DFT results

formula  symmetry  system  theory  remark  maximum zone-center phonon frequency (no LO-TO splitting) [cm^-1]
yttrium scandium indium nitride (Y2Sc3In2N7)  R3m  -3% (0001) biaxial strain  r2SCAN  without LO-TO splitting  660
Mg2Pd  P-3m1  -  EAM (force field)  without LO-TO splitting  325